DFT results

Task: estimate the r²SCAN+rVV10 result for AuTaSe (C2/m).
Answer: E_f -0.46 eV per atom